Calculated properties

gas-phase dissociative ionization e⁻ + BH3(OMe2) → BH2(OMe2)⁺ + H + 2 e⁻
functional: PBE0-D3(BJ)//ωB97X-D3(BJ)
remark: not checked against measurements
thermochemical threshold energy at 0 K: 9.28 eV

the gas-phase dissociative electron attachment e⁻ + HfF(NMe2)2 → Hf(NMe2)2⁻ + F
functional: ωB97M-V//ωB97X-D3(BJ)
remark: not checked against measurements
thermochemical threshold energy at 0 K: 6.74 eV

the gas-phase dissociative ionization e⁻ + HfF3Cl → HfF2Cl⁺ + F + 2 e⁻
functional: B2GP-PLYP-D3(BJ)//ωB97X-D3(BJ)
remark: not checked against measurements
thermochemical threshold energy at 0 K: 14.86 eV

the gas-phase dissociative ionization e⁻ + GaH2(OEt) → GaH2⁺ + OEt + 2 e⁻
functional: r2SCAN-D4//ωB97X-D3(BJ)
remark: not checked against measurements; a structure keeps a stray imaginary mode
thermochemical threshold energy at 0 K: 10.94 eV

gas-phase dissociative ionization e⁻ + AlCl2(hfac) → AlCl(hfac) + Cl⁺ + 2 e⁻, hfac: hexafluoroacetylacetonato
functional: r2SCAN-D4//ωB97X-D3(BJ)
remark: not checked against measurements
thermochemical threshold energy at 0 K: 17.53 eV

gas-phase dissociative ionization e⁻ + GeF4(OMe2) → GeF4⁺ + Me2O + 2 e⁻
functional: r2SCAN-D4//ωB97X-D3(BJ)
remark: not checked against measurements
thermochemical threshold energy at 0 K: 14.80 eV

the gas-phase dissociative electron attachment e⁻ + InH2(iPr) → InH2 + iPr⁻
functional: ωB97M-V//ωB97X-D3(BJ)
remark: not checked against measurements
thermochemical threshold energy at 0 K: 2.59 eV

gas-phase negative-ion formation process SbH + e⁻ → H⁻ + Sb
functional: ωB97M-V//ωB97X-D3(BJ)
remark: not checked against measurements
thermochemical threshold energy at 0 K: 1.76 eV